compound  symmetry  system  functional  remark  result
NbRh2Pd  P4/mmm, #123  Au replacing Pd (Au_{Pd}), 1 in 8  WC  doubtful: it includes the strain energy of another functional's geometry  substitution energy E_sub 0.5 eV
BaAlSnH  P3m1  -  PET-OMat-S (machine-learned potential)  -  shear modulus (VRH average) 30.41 GPa; VRH-averaged elastic modulus E 72.25 GPa; C11 99.05 GPa; C12 22.41 GPa; C13 19.62 GPa; C33 47.40 GPa